Calculated properties

formula	symmetry	theory	S-wave velocity of the polycrystalline material [km/s]	Debye temperature derived from elastic moduli [K]
Cs2CaSnO4	P1	SevenNet-l3i5 (machine-learned potential)	2.425	306.0